Task: estimate the DFT (r2SCAN) result for Sc2Zn3Ge3 (Pmmm).
Answer: mean Bader charge (Sc) 1.45 e, mean Bader charge (Zn) -0.18 e and mean Bader charge (Ge) -0.79 e

Q: What does DFT (r2SCAN) give for SrLaAgSi3 (Fmmm, #69) (remark: metallic, and in good metals electrons carry most of the heat)?
A: The electronic thermal conductivity by Wiedemann Franz at 300 K is 9.4 W/(m K), the bulk over shear modulus is 1.47, the longitudinal sound speed is 5.32 km/s, the transverse sound speed is 3.18 km/s, the mean sound speed is 3.52 km/s, the Debye temperature is 367 K and the minimum lattice thermal conductivity is 0.80 W/(m K).

Task: estimate the DFT (r2SCAN) result for SrCuVO4(OH) (P2_12_12_1, #19).
Answer: elastic constant (C44) 32.7 GPa, elastic constant (C55) 29.9 GPa and elastic constant (C66) 53.7 GPa

Task: estimate the DFT (r2SCAN) result for Li2PbGeO4 (Pmn21).
Answer: distance to the next valence band 0.00 eV

Task: estimate the hybrid DFT (HSE06) result for NaLi2PuCl6 (R3, #146).
Answer: computed least direct gap 3.75 eV

Q: What does DFT (r2SCAN) give for Hf5NbRu6 (Immm, #71)?
A: The absorption of a small sphere in water (400 to 700 nm) is 9.8 μm²/μm³ and the absorption of a small sphere in water (700 to 1350 nm) is 4.9 μm²/μm³.

Q: What does DFT (r2SCAN) give for SrLaC4 (C2/m, #12)?
A: The mean Bader basin volume (Sr) is 18.2 Å³, the mean Bader basin volume (La) is 20.8 Å³ and the mean Bader basin volume (C) is 17.1 Å³.

Task: estimate the DFT (r2SCAN) result for Li3Ce2NpSe6 (C2/m, #12).
Answer: mean electron effective mass 1.20 m_e

Task: estimate the DFT (r2SCAN) result for CaZr4S8 (R-3m, #166).
Answer: width of hyperbolic range 0.68 eV and mean interband ε2 from 800 to 2500 nm 0.93

Q: What does hybrid DFT (HSE06) give for NaLi2PuCl8 (P-1, #2)?
A: The computed band gap is 1.2 eV.

Task: estimate the r2SCAN+rVV10 shifted to the HSE06 gap result for YAg3Sc2Te6 (C2/m, #12).
Answer: refractive index at 589 nm (perpendicular to the ab plane) 3.84, refractive index at 589 nm (along a) 4.43 and refractive index at 589 nm (along b) 4.43

Q: What does r2SCAN+rVV10 give for Y2MgSb4 (P-4m2, #115)?
A: The bulk modulus is 60 GPa.